DFT results

We ran HSE06 on Sr3BrCl5 in Amm2 (on the lattice of Ba3BrCl5) and found that its computed band gap is 5.9 eV. We ran r2SCAN+D3(BJ) on InGa3Te3Se in P3m1 (-0.75% biaxial strain in the (0001) plane) and found that its computed band gap is 0.8 eV. When Al₅GaPAs₅ in P3m1, trigonal (+2.4% biaxial strain parallel to (0001)) is calculated with GW (G₀W₀@r2SCAN), the computed band gap is 2.0 eV. When Cu₂CaSrSi₂ in P4mm, tetragonal (using the SrCaIr₂Si₂ cell parameters) is calculated with HSE06, the computed band gap is 0.0 eV. When AgBC₄P₃N in R3m, rhombohedral is calculated with HSE06, the computed band gap is 4.2 eV. We ran SCAN on Zn₃CdS₃Se in R3m, rhombohedral and found that its computed band gap is 1.7 eV. When Pt₅SiP in P4/mmm, tetragonal is calculated with PBEsol, the computed band gap is 0.0 eV. We ran LDA on SnGeS4 in Pc and found that its computed band gap is 1.9 eV.